PtGeSe [Pca2$_{1}$, No. 29]; DFT-HSE06; calculated energy gap 0.86 eV
SiP$_{2}$O$_{7}$ [P6$_{3}$/m, No. 176]; DFT-HSE06; calculated energy gap 8.19 eV
Na$_{2}$RaPb$_{4}$ [I4/mmm, No. 139]; DFT-HSE06; calculated energy gap 0.00 eV
Sr$_{3}$PbTe$_{4}$ [P4/mmm, No. 123]; DFT-HSE06; calculated energy gap 1.83 eV
Sr$_{2}$UO$_{2}$N$_{2}$ [I4/mmm, No. 139]; DFT-HSE06; calculated energy gap 2.22 eV
Cs$_{3}$KHg$_{2}$H$_{8}$ [P-3m1, No. 164]; DFT-HSE06; calculated energy gap 4.26 eV
La$_{5}$Ir$_{2}$ [C2/c, No. 15]; DFT-r2SCAN; calculated energy gap 0.00 eV
Ca$_{3}$EuCl$_{4}$F$_{4}$ [P4mm, No. 99]; DFT-HSE06; calculated energy gap 3.23 eV
LiBC [P6$_{3}$/mmc, No. 194]; DFT-HSE06; calculated energy gap 1.62 eV
K$_{3}$IrO$_{3}$ [P6$_{3}$/mmc, No. 194]; DFT-HSE06; calculated energy gap 2.52 eV
C$_{10}$H$_{7}$Br$_{3}$N$_{2}$O [P-1, No. 2]; r2SCAN+rVV10; calculated energy gap 2.46 eV
BiMnS$_{2}$Cl [Pnma, No. 62]; DFT-HSE06; calculated energy gap 2.72 eV